Simulation summary

Within RPBE ΔSCF on r2SCAN+rVV10 geometries, a Mo atom (bonded to 5 Cl, and to 2 Si and 2 Ti of the surface) of intact adsorbed MoCl5 on bare C54-phase TiSi2(001) (surface concentration Γ = 0.64 nm⁻²) (remark: not checked against measurements; the thin slab distorts; the surface is metastable, as it has a lower form; at best metastable, as a reacted form is lower; about the mean of a spin-split line; less sure for a transition metal in a compound) is found to have a vacuum-referenced Mo 3d5/2 binding-energy shift from Mo bonded to 6 C in gas-phase molybdenum hexacarbonyl (using the adsorbate-free surface's work function) of -2.95 eV.

Within PBEsol ΔSCF on r2SCAN+rVV10 geometries, a Mo atom (in ClMoO2; bonded to 2 O and Cl, and to N and O of the surface) of the adsorbed product of the step N-H* + MoO2Cl2 → N-MoO2Cl* + HCl on aminated monoclinic HfO2(001), with 3.8 bridging NH2 and 3.8 bridging OH per nm² (coverage 0.95 per nm²) (remark: not checked against measurements; the surface is metastable, as it has a lower form; the product may have lower forms; less sure, as electrons probably drifted into a level that the hole pulls down; less sure for a transition metal in a compound) is found to have a Mo 3d5/2 BE shift relative to gas-phase MoO2Cl2 (Mo bonded to 2 O and 2 Cl) of -3.16 eV.

Within RPBE ΔSCF on r2SCAN+rVV10 geometries, a surface Mo atom (bonded to 10 Mo, and to 2 C of the adsorbate; 0.2 Å above the adsorbate-free surface's top heavy atom; one of 2 alike) beside intact adsorbed MgCp2 on bare Mo(110) (coverage 0.89 per nm²) (remark: its lab check passed, but had no case like this; partly dissociated, with a bond stretched by over 18%) is found to have a binding energy offset of the molybdenum 3d5/2 photoemission peak from the substrate's own peak of -0.03 eV.

A Mo atom (in F4Mo; bonded to 4 F, and to 2 O of the surface) of reacted MoF6 (split into F4MoO (with O from the slab, on O and Ti) and 2 × F (on Ti)) on bare r-TiO2(110) (rutile phase) (surface concentration Γ = 0.87 nm⁻²) was studied in PBEsol ΔSCF on r2SCAN+rVV10 geometries (remark: not checked against measurements; other products may be lower; less sure, as electrons probably drifted into a level that the hole pulls down; less sure for a transition metal in a compound), where its ΔBE(Mo 3d5/2) vs. gas-phase MoF6 (reference Mo bonded to 6 F) equals -4.49 eV.